Computed values

HSEsol run on K2PbBr6 (space group I4/m) finished: onset of strong absorption (10 per μm) = 2.150 eV, reflectance at 589 nm = 19.46 %, refractive index at 589 nm = 2.502, extinction coefficient at 589 nm = 0.403, refractive index at 193 nm = 2.278, extinction coefficient at 193 nm = 0.065
SCAN+rVV10 run on ordered Mg0.25Cd0.25Zn0.5S (space group I-42m) (remark: doubtful: it includes the strain energy of another functional's geometry) finished: formation energy = -1.1 eV per atom
SG4 run on Sr2SH2 (space group P-3m1) finished: formation energy = -1.1 eV per atom
HSE06+D3 run on Ge2H4O2SSe (space group Pc), under an applied pressure of 3 GPa finished: computed band gap = 3.3 eV
HSE06 run on NbMnPd6 (space group P4/mmm), at 10 GPa finished: computed band gap = 0.0 eV
HSE06 run on LaHgSbS (space group R-3m), -3.6% (0001) biaxial strain, out-of-plane dimension fixed finished: computed band gap = 0.4 eV
PBEsol+DMFT run on CrRhNi2 (space group F222), -2.4% biaxial strain parallel to (001) finished: largest lasting moment of a d shell in the paramagnet = 1.488 μB, largest instantaneous moment of a d shell = 2.559 μB, mass enhancement of the quasiparticles = 2.259
N12 run on Cd3S2Se (space group R3m) finished: shear modulus (Hill average) = 17.16 GPa, Young's modulus (Hill average) = 46.63 GPa, elastic constant C11 = 80.79 GPa, elastic constant C12 = 45.73 GPa, elastic constant C13 = 37.95 GPa
mBJ run on Ga5AlP2Sb4 (space group C2), -1.6% biaxial strain parallel to (001) finished: computed smallest direct gap = 1.286 eV
vdW-DF2 run on NaCdI3 (space group R-3), +2% (0001) biaxial strain, out-of-plane dimension fixed finished: electron effective mass = 0.25 electron masses
HSE06 run on K2CdSiTe4 (space group I-42m), +3% (110) biaxial strain, out-of-plane dimension fixed finished: computed band gap = 2.0 eV
MACE-MPA-0 (machine-learned potential) run on Ta7Ni (space group Im-3m), +1.5% biaxial strain in the (110) plane finished: volume = 18 Å³ per atom
HSE06 run on Fe3Co4Mn3 (space group P3m1) finished: magnetic moment = 2.8 μB per atom
HSE12s run on VPtGa (space group Cmcm), -3% [010] uniaxial strain finished: computed band gap = 0.0 eV
r2SCAN run on ordered Mg0.25Zn0.75Se0.5Te0.5 (space group P3m1) finished: lattice constant a = 4.206 Å, lattice constant c = 13.97 Å, density = 4.914 g/cm³, mean distance to the nearest neighbour = 2.541 Å
PBEsol run on Pb3ZrTi2O9 (space group P4/mmm), under an applied pressure of 1.5 GPa finished: volume = 13 Å³ per atom
HSE06 run on AlB2-type VB2 finished: bulk modulus = 314 GPa; vs measured: bulk modulus = 322 GPa
SG4 run on Na6AsPS8 (space group Pm), +2% uniaxial strain along [001], other dimensions held (remark: doubtful) finished: electron effective mass = 1.92 electron masses
LDA run on Sn4Cd2S3Te3 (space group Pm) (remark: doubtful: it includes the strain energy of another functional's geometry) finished: formation energy = -0.4 eV per atom
HSE06 run on Ni10HgAu (space group C2/m), +2.25% shear, axes [010] and [100] (remark: doubtful: the cells may be in different spin or electronic states, so their differences needn't come from the stated change) finished: density of states within about 0.4 eV of the Fermi level = 0.296 states/eV per atom, spin polarisation near the Fermi level = -23.89 %, largest spin moment on one atom = 1.079 μB, energy relative to the unstrained cell = -1.048 meV/atom, shear stress = 1.292 GPa
LDA run on Ni2RuAl4 (space group R3m) (remark: doubtful: the average over energy may be far from the value at the Fermi level itself, and can even change the other way) finished: density of states within about 0.2 eV of the Fermi level = 0.685 states/eV per atom
PET-MAD-S 1.6 (machine-learned potential) run on Lu2WMo (space group P4mm) finished: volume = 21 Å³ per atom
BEEF-vdW run on UPd2Ge2 (space group I4/mmm) (remark: not the ground state) finished: density of states within about 0.2 eV of the Fermi level = 1.312 states/eV per atom, spin polarisation near the Fermi level = 46.24 %, largest spin moment on one atom = 2.481 μB; vs measured: ordered moment = 2 μB (ThCr2Si2 type, for U)
PBEsol run on PbGeSeO6 (space group P312) finished: computed smallest direct gap = 1.997 eV
MACE-MPA-0 (machine-learned potential) run on Mo2Ni3Au3 (space group Pmmn) finished: bulk modulus = 206 GPa
HSE06+D3 run on CBrAs (space group R3m), -1.5% biaxial strain in the (0001) plane, other dimensions held finished: computed band gap = 3.9 eV
r2SCAN run on CaAg2Se4 (space group I41/a), under an applied pressure of 1 GPa finished: density of states within about 0.4 eV of the Fermi level = 0.288 states/eV per atom
rev-vdW-DF2 run on SiTe (space group Cmc21), initialized in the P21 phase finished: computed smallest direct gap = 0.427 eV
HSE06+D3(BJ) run on C5H8NO3PS (space group P21/c), under an applied pressure of 3 GPa (remark: doubtful) finished: hole mass (harmonic mean over directions) = 3.702 m_e
PBEsol run on Ti3MoAlCo (space group Amm2) finished: magnetic moment = 0.0 μB per atom
HSE06 run on ZrCrNi4Te6 (space group Pm), using the ZrTiNi4Te6 cell parameters (remark: doubtful) finished: magnetic moment = 0.0 μB per atom
HSE06 run on scheelite SrWO4 (space group I41/a), -3% [110] uniaxial strain finished: computed smallest direct gap = 6.047 eV, energy relative to the unstrained cell = 4.909 meV/atom, uniaxial stress, positive in tension = -3.359 GPa